DFT results

Within rev-vdW-DF2//r2SCAN+rVV10, the etch step (*O)2(*SiH)SiH + HCl(g) → (*O)(*SiH)SiHCl + *OH (HCl breaking the Si-O back bond; O inserted in two of its back bonds) on silicon (100) surface in the 2×1 reconstruction with one hydrogen atom at each end of every dimer (1.18 nm² surface cell) (remark: r2SCAN+rVV10 missed its lab check on barriers) is found to have a ΔE‡ relative to the adsorbed reactants of 0.54 eV, a transition-state energy minus the sum of the isolated reactant energies of 0.25 eV, a backward barrier of 0.48 eV and an overall activation energy (maximum energy increase from any state to any subsequent state) of 0.57 eV. The reaction SiH2Cl2(g) → SiHCl2* + H* (dissociative adsorption; SiHCl2 goes to the Si atom and H to the Ge atom) at the two atoms of one dimer (bare Si and bare Ge) on clean Si0.5Ge0.5(001)-(2×1), coherently strained to the Si lattice constant (−2.0%) (2.36 nm² surface cell) was studied in HSE06-D3(BJ)//r2SCAN+rVV10 (remark: r2SCAN+rVV10 missed its lab check on barriers; one random arrangement of the alloy), where its forward reaction barrier from the adsorbed state equals 0.50 eV, its ΔE‡ measured from the infinitely separated reactants equals -0.12 eV, its reverse activation barrier Ea(rev) equals 2.04 eV and its overall activation energy, largest rise from any state to a later one equals 0.50 eV. The etch step (*Ge)2GeF2 + HF(g) → (*Ge)GeF3 + *GeH (HF breaking the Ge-Ge back bond; once the site has reacted with 1 F2) on germanium (100) surface in the 2×1 reconstruction with one fluorine atom at each end of every dimer (1.28 nm² surface cell) was studied in rev-vdW-DF2//r2SCAN+rVV10 (remark: r2SCAN+rVV10 missed its lab check on barriers), where its ΔE‡ relative to the adsorbed reactants equals 1.47 eV, its transition-state energy minus the sum of the isolated reactant energies equals 1.01 eV and its backward barrier equals 0.89 eV. Within RPBE//r2SCAN+rVV10, the etch step (*O)GeF3 + HF(g) → *OH + GeF4(g) (HF breaking the last Ge-O back bond; once the site has reacted with 2 HF; Ge in place of the reacting Si atom; the site also has a dative bond to *OH) on (101)-oriented α-cristobalite SiO2 with 4.9 single surface silanol groups per square nanometer (1.63 nm² surface cell) (remark: r2SCAN+rVV10 missed its lab check on barriers; the reference surface relaxed to a lower form; the saddle covers only part of the step) is found to have a ΔE‡ relative to the adsorbed reactants of 1.11 eV, a transition-state energy minus the sum of the isolated reactant energies of 0.87 eV and an overall activation energy (maximum energy rise from any state to any later state, desorption included) of 1.11 eV. The reaction Ru(tmm)(CO)2* + H2 → Ru(tmm)(CO)2(H2) (which leaves the surface) on amorphous Si3N4 with 4.3 NH2 and 4.3 NH per nm², carrying the product of Ru(tmm)(CO)3 → Ru(tmm)(CO)2* + CO (1.16 nm² supercell) was studied in r2SCAN+rVV10 (remark: not checked against measurements; a higher saddle may lie on the way; its edge-sharing tetrahedra may be unusually reactive; one patch of a glass that a learned potential made; the slab has a lower form), where its transition-state energy relative to the adsorbed state equals 0.99 eV and its transition-state level, with the zero of energy at the separated reactants equals 0.90 eV. The reaction Si-N + H2O → Si-OH + H-N of one molecule with one Si-N bond in hydrogenated amorphous silicon nitride (SiN:H) with 20% H (modelled as Si44N62H26) (at one 1.8 Å bond picked as typical, with the attacked Si bonded to 4 N, and the leaving N to 3 Si at angles of 113° and 140° to the bond) was studied in PBE0-D3(BJ) on r2SCAN+rVV10 geometries (remark: barely checked against measurements; the glass is a bond-switching model; probably about 0.2 eV too low, to judge by coupled cluster on molecules; the attacked bond doesn't fully break), where its energy barrier relative to the most stable pre-reaction complex at the bond equals 2.23 eV. Within r2SCAN on r2SCAN+rVV10 geometries, the reaction Ti-O + HF → Ti-F + H-O of one molecule with one Ti-O bond in amorphous TiO2 (at one 1.78 Å bond picked for a low transition state, with the attacked Ti bonded to 5 O, and the leaving O to 2 Ti at an angle of 131° to the bond) (remark: barely checked against measurements; a learned potential made the glass; other bonds change too; probably about 0.2 eV too low, to judge by coupled cluster on molecules; the search is unsure in glasses with a metal; includes the molecule's move from another atom, where it may react more easily; the attacked bond doesn't fully break) is found to have an energy barrier relative to the most stable pre-reaction complex at the bond of 0.13 eV. Within RPBE//r2SCAN+rVV10, the reaction C6H9* + H2O → hexyne + OH* at a full inhibitor layer of 3-hexyne (bound by hexyne → C6H9* + ½ H2; 3.2 per nm²) on bare (0001) face of ruthenium (1.57 nm² supercell) (remark: r2SCAN+rVV10 missed its lab check on layers' densities and losses; a higher saddle may lie on the way) is found to have a transition-state energy relative to the adsorbed state of 0.99 eV and a transition-state level, with the zero of energy at the separated reactants of 1.41 eV. Within HSE06-D3(BJ)//r2SCAN+rVV10, the etch step Br2(g) → Br (on 1 Hf and 1 O) + Br (on 2 Hf) (Br2 breaking its Br-Br bond) on clean m-HfO2(001) (1.06 nm² surface cell) (remark: not checked against measurements; a higher saddle may lie on the way; the saddle covers only a later part of the step; the surface is metastable, as it has a lower form) is found to have an intrinsic barrier from the adsorbed state of 0.37 eV and a relative energy of the transition state, with the separated reactants as zero of -1.24 eV. The reaction Ru(chd)(CO)3 → C9H7O3Ru* + H* (by C-H scission, on the surface's metal atoms; Ru(chd)(CO)3 = tricarbonyl(1,3-cyclohexadiene)ruthenium) at a full inhibitor layer of pyridine (bound by pyridine → C5H4N* + ½ H2; 4.5 per nm²) on bare TiN(100) surface (1.78 nm² supercell) was studied in optB88-vdW//r2SCAN+rVV10 (remark: not checked against measurements; from a constrained structure, not a true saddle; its electronic state is in doubt), where its transition-state energy relative to the adsorbed state equals 3.65 eV. The reaction C4H12NOSi* + H2O → C4H13NOSi + OH* at a full inhibitor layer of bis(dimethylamino)dimethylsilane (bound by SiMe2(NMe2)2 + H* → SiC4H12N* + C2H7N; 1.8 per nm²) on a-Al2O3 (7.2 OH/nm²) (1.11 nm² supercell) was studied in HSE06-D3(BJ)//r2SCAN+rVV10 (remark: r2SCAN+rVV10 missed its lab check on layers' densities and losses; one patch of a glass that a learned potential made; the slab has a lower form), where its transition-state energy relative to the adsorbed state equals 1.20 eV, its transition-state level, with the zero of energy at the separated reactants equals 0.47 eV, its E(adsorbed products) − E(separated reactants) equals 0.42 eV, its reaction energy including product desorption, relative to the separated reactants equals 1.11 eV and its E_des of the gaseous product equals 0.69 eV. The etch step *NbF4 + *F → NbF5(g) (the Nb is an adatom, and takes F from the terrace) on Nb(110) with 3.3 F/nm² on the terrace (1.23 nm² surface cell) was studied in r2SCAN+rVV10 (remark: not checked against measurements; no saddle was found), where its activation energy equals 4.10 eV.